Simulation summary

Q: What does ωB97M-V//ωB97X-D3(BJ) give for the gas-phase dissociative electron attachment e⁻ + GeMe(OH) → Ge(OH)⁻ + CH3 (remark: not checked against measurements)?
A: The thermodynamic energy threshold E_thr at 0 K is 2.25 eV.

Task: estimate the HSE06 ΔSCF on r2SCAN+rVV10 geometries result for a C atom (in C5H7O2; bonded to 3 H and C; C-C 1.49 Å) of reacted acetylacetone (enol) (split into C5H7O2 (on Si) and H (on O)) on SiO₂ (amorphous, dried, strained and exposed Si, free OH: 1.4/nm²) (surface concentration Γ = 0.69 nm⁻²) (remark: not checked against measurements; one small patch, and a learned potential made the glass; the surface is metastable, as it has a lower form; other products may be lower).
Answer: C 1s XPS chemical shift vs. C bonded to 3 H and one C (1.50 Å bond to its heavy neighbor) in gaseous acetylacetone 0.22 eV

Task: estimate the rev-vdW-DF2 result for the H₂ adsorbate on the NiAl(110) slab with mixed Al–Ni termination and a pre-existing Cl adlayer of 7.5 atoms/nm² (0.94 nm² surface supercell).
Answer: closest H(ads)–Ni(surf) contact 1.60 Å and H-H bond length of the adsorbed species 0.88 Å

Task: estimate the transition-state theory on rev-vdW-DF2//r2SCAN+rVV10 result for the reaction phenol → C6H5O* + H* (by C-H scission) on Ru(0001) (clean surface) (in-plane cell area 1.01 nm², pressure of the gas 10 Pa) (remark: this method missed its lab check on sticking probabilities; assumes that the H is carried off; with estimated vibrations).
Answer: log10(r_net / s⁻¹) per site at 150 °C, competing reactions neglected 4.3, log10(r_net / s⁻¹) per site at 250 °C, competing reactions neglected 4.4, log10(r_net / s⁻¹) per site at 350 °C, competing reactions neglected 4.3 and log10(r_net / s⁻¹) per site at 450 °C, competing reactions neglected 4.3

Q: What does hybrid DFT (HSE06) give for Sb on Al's site in α-Al2O3 [R-3c] (charge -3, spin 1/2, about C1 symmetry, nucleus: Al with 6 O at 1.82 to 1.99 Å, 4.65 Å from the atom with the most spin) (remark: this charge is never the stable one; the isotropic part lacks core polarization)?
A: The isotropic component of the aluminum-27 hyperfine interaction is 31.8 MHz and the ²⁷Al anisotropic hyperfine constant b (A∥ = a + 2b) is 1.58 MHz.

Q: What does RPBE//rev-vdW-DF2 give for a (100) slab of orthorhombic Ni₂Si (dinickel silicide) [Pnma] (outer planes as cut: Ni/Ni/Si/Si at depths of 0.0/0.6/0.9/1.2 Å, axes: 5.0 × 3.7 × 7.0 Å) (remark: not checked against measurements)?
A: The surface energy per unit area is 1.55 J/m2.

Task: estimate the DD-RSH-CAM result for Ir on Al's site in InAl7N8 [Cm] (an ordered alloy, on the 4b site with 4 N neighbours at a mean 1.90 Å) (remark: a charge may not be stable).
Answer: minimum stable charge q_min -3 e

Task: estimate the r2SCAN+rVV10 result for one Ni atom on free-standing monolayer 1T-PtS2 with two S vacancies, one in each face and as close as they can be (remark: not checked against measurements; the empty opening is metastable; assumes that the spin changes freely; leaving the opening costs more).
Answer: penetration barrier through the sheet from the landing site 1.04 eV

Q: What does r2SCAN+rVV10 give for a free-standing (100) film of 7 cation layers cut from monoclinic (P21/c) HfO2 (bare) (remark: this method missed its lab check)?
A: The interlayer relaxation between cation layers 1 and 2 relative to the bulk (numbered from the surface with the higher vacuum level) is -2.3 %, the interlayer relaxation between cation layers 2 and 3 relative to the bulk (numbered from the surface with the higher vacuum level) is 0.2 %, the interlayer relaxation between cation layers 3 and 4 relative to the bulk (numbered from the surface with the higher vacuum level) is -0.2 %, the interlayer relaxation between cation layers 4 and 5 relative to the bulk (numbered from the surface with the higher vacuum level) is 0.0 %, the interlayer relaxation between cation layers 5 and 6 relative to the bulk (numbered from the surface with the higher vacuum level) is -1.5 % and the interlayer relaxation between cation layers 6 and 7 relative to the bulk (numbered from the surface with the higher vacuum level) is -1.7 %.

Q: What does scalar-relativistic r2SCAN give for an isolated C⁰–Mg⁰ atom pair (spin-polarized (unrestricted), lowest state found)?
A: The net number of unpaired electrons at 0.07 Å is 0.00, the net number of unpaired electrons at 0.1 Å is 0.00, the net number of unpaired electrons at 0.125 Å is 0.00, the net number of unpaired electrons at 0.15 Å is 0.00, the net number of unpaired electrons at 0.2 Å is 0.00 and the net number of unpaired electrons at 0.25 Å is 2.

Q: What does rev-vdW-DF2 give for CH₃OH adsorbed on the Mo(110) surface?
A: The adsorption zero-point energy difference, adsorbed minus free state is 0.04 eV, the q_ads (Bader) is -0.03 e, the work function change upon adsorption at one adsorbate per 1.12 nm² is -0.70 eV and the ω_max of the adsorbate (harmonic) is 3502 cm-1.

Task: estimate the transition-state theory on ωB97M-V//r2SCAN+rVV10 result for (1-ethyl-1,4-cyclohexadiene)(ethylbenzene)ruthenium adsorbed on hydroxylated m-ZrO₂(1̄11) with 4.5 bridging OH/nm² (in-plane cell area 1.33 nm², pressure of the gas 10 Pa) (remark: not checked against measurements).
Answer: log10 of the fractional coverage of physisorbed or chemisorbed intact molecules in equilibrium with the gas at 250 °C, not counting reactions -3.3

Q: What does r2SCAN on r2SCAN+rVV10 geometries give for a Si atom (in H7NSi3; bonded to 3 H and N) of reacted trisilylamine (split into H7NSi3 (on Co and Si), H (on Co) and H (on Co and Si)) on bare CoSi2(111), ending in a Si-Co-Si trilayer (coverage 0.91 per nm²) (remark: other products may be lower)?
A: The initial-state Bader charge of Si (no core hole) is 2.71 e, the Bader charge on Si in the core-hole state, including the charge of the hole is 1.95 e and the screening electrons gained by the adsorbate with the core hole (Bader count, which overstates charge transfer) is 0.62.

Task: estimate the DLPNO-CCSD(T)/CBS//B3LYP-D4 plus ωB97M-V/SMD solvation result for H₃PO₄-mediated Si–N bond cleavage in the Si(NH₂)₂(OH)-NHSiH₃ cluster model of SiN_x in water (3 added explicit waters, c(etchant) = 1 mol/L, along the associative path) (remark: this method missed its lab check; the change with temperature is unreliable; probably overstates the barrier, as another protonated group would leave first; ωB97M-V's Si-N barriers are far below those from measured etch rates).
Answer: log10 of the reaction rate per bond in 1/s from the Eyring equation at 80 °C with 1 M etchant 3.6 and log10 of the reaction rate per bond in 1/s from the Eyring equation at 160 °C with 1 M etchant 5.1

Q: What does DFT (r2SCAN) give for Si (Fd-3m) with Tl on 3.12% of the Si sites (1.5×10²¹ cm⁻³) (periodic array of neutral dopants, at the undoped r2SCAN lattice, no spin-orbit coupling) (remark: not checked against measurements)?
A: The εv − εF is 0.343 eV and the conduction band minimum relative to the Fermi level is 0.870 eV.

Task: estimate the ωB97X-D3(BJ) result for gaseous InCl2⁺ (singlet, cation of: indium dichloride).
Answer: center–ligand internuclear distance R(In–Cl) 2.195 Å and Cl–In–Cl angle 180 degrees